Simulation summary

| formula | symmetry | system | functional | remark | result |
|---|---|---|---|---|---|
| pristine MgO(100) after adsorption of 11.4 HF/nm² | - | surface unit cell of 1.41 nm² | r2SCAN+rVV10 | a rebuilt layer, which a real surface needn't reach | pre-modification mean Bader charge, lifted surface O bonded to 1 added H -1.74 e; mean net Bader charge after modification, lifted surface O atoms bonded to 1 added H atoms -1.47 e; mean intact O–Mg back-bond length prior to modification for a raised surface O atom that binds 1 added H 2.098 angstrom; average post-modification O–Mg bond distance over the unbroken backbonds of lifted surface O coordinated to 1 added H 2.025 angstrom |
| LuPtP | P-6m2 | r2SCAN structure | r2SCAN with spin–orbit coupling + Boltzmann transport with a constant mean free path | the same calculation in r2SCAN missed its lab check; the lattice has imaginary phonons at 295 K in one or more functionals | apparent carrier concentration from the magnitude of the mean Hall coefficient at 295 K 2.18 ×10²² cm⁻³; carrier Hall mobility normalised to a mean free path of 1 nm at 295 K 1.78 cm²/(V s) |